Computed values

- Mg2ScTi3C2Sn2 (space group Fmmm): r2SCAN average bond length from Ti to its 2 closest atoms 2.134 Å
- HfTi3Zr4N2 (space group Fmmm): r2SCAN average bond length from Ti to its 2 closest atoms 2.098 Å